Computed values

Within DFT-PBEsol, a (010) slab of In2Te (space group Cmcm, no. 63) (19.4-Å-thick slab) is found to have a computed band gap E_g of 0.0 eV.
Within HISS, Ta3Co5 (space group Cmmm) is found to have a computed band gap E_g of 0.0 eV.